First-principles data

| compound | space group | case | functional | WF [eV] | lab value |
|---|---|---|---|---|---|
| cubic AcPt | Pm-3m | (110) slab | PBE | 2.62 | - |
| CsCl-type YTl | - | (111) slab | PBE | 3.56 | - |
| tetragonal VMn | P4/nmm | (110) slab, ISPIN = 1 | PBE | 4.64 | - |
| CsZn2As2 | I4/mmm | (103) surface | r²SCAN+rVV10 | 4.20 | - |
| Hf | P6/mmm | (20-21) surface | r2SCAN | 3.29 | Hf (P63/mmc): work function 4 eV |
| orthorhombic HfSi2 | Cmmm | (111) slab | r2SCAN | 4.14 | HfSi2 (Cmcm): work function 4.51 eV (298 K) |
| cubic RhH2 | Fm-3m | (111) slab | r²SCAN+rVV10 | 5.37 | - |
| monoclinic HfZr2 | C2/m | (110) slab | r2SCAN | 3.53 | - |
| B2 LaIn | - | (210) slab | r²SCAN+rVV10 | 3.17 | - |
| orthorhombic Ca2AcMg4Ge4 | Immm | (110) slab | r2SCAN | 2.29 | - |
| Sr2Pd2Tl | Immm | (112) surface | r2SCAN | 2.94 | - |
| trigonal Ta6C2N | P-31m | (11-22) slab | r2SCAN | 3.76 | - |